Calculated properties

crystal, system, theory, remark, result
gaseous CF2CFOCF2CF2, -, ωB97M-V//ωB97X-D3(BJ), not checked against measurements, "ionization energy (adiabatic, cation rearranged) 8.00 eV"
gaseous SeS2, name: selenium disulfide, B2GP-PLYP-D3(BJ)//ωB97X-D3(BJ), not checked against measurements, "ionization energy (adiabatic, cation rearranged) 8.42 eV; EA (vertical) 2.66 eV; vertical detachment energy (VDE) of the anion 2.83 eV"
gaseous In(SiMe3)Cl, name: chloro(trimethylsilyl)indium, ωB97M-V//ωB97X-D3(BJ), not checked against measurements, "ionization energy (adiabatic, cation rearranged) 4.90 eV"
gaseous NI2, name: nitrogen diiodide, CCSD(T)//ωB97X-D3(BJ), not checked against measurements; a ground state's spin is unsure, AIE 8.95 eV
gaseous GaHF2, name: difluorohydridogallium, ωB97M-V//ωB97X-D3(BJ), not checked against measurements, "ionization energy (adiabatic, cation rearranged) 10.08 eV; AEA 0.97 eV; vertical detachment energy (VDE) of the anion 2.14 eV"
gaseous PF5, name: phosphorus pentafluoride, PBE0-D3(BJ)//ωB97X-D3(BJ), not checked against measurements, adiabatic IE to a weakly bound cationic complex of fragments 12.96 eV; AEA 1.06 eV; vertical detachment energy (VDE) of the anion 3.25 eV
gaseous NiF3, name: nickel trifluoride, B2GP-PLYP-D3(BJ)//ωB97X-D3(BJ), not checked against measurements; an electronic state is unsure; a ground state's spin is unsure, AIE 13.70 eV
gaseous SiHFCl2, name: dichlorofluorosilane, r2SCAN-D4//ωB97X-D3(BJ), -, AIE 11.31 eV